Within r2SCAN, Fe2Ni2Ir [C2/m, no. 12] is found to have a density of 11.50 g/cm³, an energy above competing phases of 56 meV/atom, a cohesive energy of 5.25 eV/atom and a states at Fermi level of 0.61 per eV per atom.
Within r2SCAN, SrTiNb2N5 [Cmcm, no. 63] is found to have a density of 5.45 g/cm³, an energy above competing phases of 20 meV/atom, a cohesive energy of 6.15 eV/atom and a states at Fermi level of 0.22 per eV per atom.
Within r2SCAN+rVV10, BiSc2F3 [P2/m, no. 10] is found to have a density of 5.09 g/cm³, a cohesive energy of 5.37 eV/atom and a states at Fermi level of 0.048 per eV per atom.
Within r2SCAN+rVV10, NbNF2 [Pbca, no. 61] is found to have a density of 5.10 g/cm³, an energy above competing phases of 1 meV/atom and a cohesive energy of 5.81 eV/atom.
Al10Si15O44 [P1, no. 1] was studied in HSE06, where its density equals 2.19 g/cm³ and its energy above competing phases equals 88 meV/atom.
Within r2SCAN+rVV10, Bi3O2SeSCl [I4mm, no. 107] is found to have a density of 7.78 g/cm³, an energy above competing phases of 16 meV/atom and a cohesive energy of 3.59 eV/atom.
NiCoTe3 [P-31m, no. 162] was studied in r2SCAN+rVV10, where its density equals 8.11 g/cm³, its cohesive energy equals 3.66 eV/atom and its states at Fermi level equals 0.529 per eV per atom.
Within r2SCAN+U, RbCr2OsO6 [P6322, no. 182] is found to have a density of 5.06 g/cm³ and an energy above competing phases of 17 meV/atom.